amorphous In-Ga oxide (In:Ga = 1:2), 14 non-hydroxyl O atoms (those within 4 Å of the defect) at interstitial H (charge +1; as a hydroxyl; nearest metals Ga at 2.3 Å, Ga at 2.4 Å, In at 2.8 Å, Ga at 3.0 Å and Ga at 3.0 Å)
functional: r²SCAN
remark: not checked against measurements; a learned potential made the glass; without the cell's charged background, about 0.2 eV higher per unit of positive charge
mean initial-state O 1s core-level shift (CLS) in binding energy vs. the same atoms without the defect: 0.15 eV

Ta3N5 (Cmcm), Pd on Ta's site, on the 4c site with 6 N neighbours at a mean 2.08 Å
functional: r²SCAN
Bader charge of the Pd atom in charge state +3: 0.77 e
Bader charge of the Pd atom in charge state -1: 1.17 e
Bader charge of the Pd atom in charge state -2: 1.04 e
Bader charge of the Pd atom in charge state -3: 0.83 e
Bader charge of the Pd atom in charge state -5: 0.19 e

amorphous-phase Ga2O3, metal with a share of the trapped electrons at an O vacancy holding one H (charge -1; with two electrons trapped on metals)
functional: r2SCAN ΔSCF
remark: not checked against measurements; a learned potential made the glass; without the cell's charged background, about 0.2 eV higher per unit of positive charge; some sites aren't minima in HSE06; some sites include a lasting rearrangement of the glass
Ga 2p BE shift vs. the defect-free film's Ga mean (average of the 8 sites with 4 O as bonded neighbors): -0.62 eV

a 4-atom Fe cluster on TiN(111), with a full layer of O in the places of the next N, lowest flat-lying form
functional: r2SCAN+rVV10
remark: an idealized termination
r_min(Fe-Fe) within the cluster: 2.24 Å
shortest interatomic distance to O in the surface: 1.89 Å
net Bader charge of the cluster: 1.90 e
net Hirshfeld spin moment of the cluster: 14.0 Bohr magnetons
adhesion energy of the cluster to the support, without cluster relaxation energy (positive = attractive): 5.42 eV

cubic BAs (F-43m), Ag on B's site
functional: r2SCAN with HSE06 band edges
remark: such peaks were too low in GaN
peak photon energy emitted if hole capture by the -1 charge state is radiative: 0.87 eV

tantalum nitride (P-62m), cleavage fracture on (10-11) planes, ε-phase type, cleavage across an 0.53 Å interplanar gap, both surfaces N-terminated
functional: r²SCAN
remark: r2SCAN probably overstates the clean faces' magnetism
rigid-body separation energy E_sep at a crack opening of 1.4 Å: 4.825 J/m2
rigid-body separation energy E_sep at a crack opening of 1.9 Å: 5.365 J/m2
rigid-body separation energy E_sep at a crack opening of 2.6 Å: 5.677 J/m2
rigid-body separation energy E_sep at a crack opening of 3.6 Å: 5.822 J/m2
unrelaxed W_sep at large separation: 5.861 J/m2

CCC* → C2* + C* on Al/Cu-terminated θ-CuAl2(101)
functional: harmonic transition-state theory on r2SCAN+rVV10//rev-vdW-DF2
remark: the same calculation in rev-vdW-DF2 missed its lab check on barriers; the surface itself rearranges
log10(k1/s⁻¹), forward step, T = 200 °C: -3.1
log10(k1/s⁻¹), forward step, T = 300 °C: -0.2
log10(k1/s⁻¹), forward step, T = 400 °C: 1.7
lg(k_rev/s⁻¹) at 300 °C, site-normalised, unit coverages: 3.6

H/Ge(001)-(2×1), reaction AsH3(g) + H* → AsH2* + H2(g) (exchange with a surface group; the two bonds swap partners) at a surface Ge atom, 2.56 nm² simulation cell
functional: transition-state theory on HSE06-D3(BJ)//r2SCAN+rVV10
remark: not checked against measurements
log rate (base 10, s⁻¹ per free site) with the gas at 1 Torr as the initial state, at 300 °C: -11.4
log rate (base 10, s⁻¹ per free site) with the gas at 1 Torr as the initial state, at 400 °C: -9.2
log rate (base 10, s⁻¹ per free site) with the gas at 1 Torr as the initial state, at 500 °C: -7.6
log10(k/s⁻¹) from the adsorbed state at 300 °C: -4.3
log10(k/s⁻¹) from the adsorbed state at 400 °C: -1.9
log10(k/s⁻¹) from the adsorbed state at 500 °C: 0.0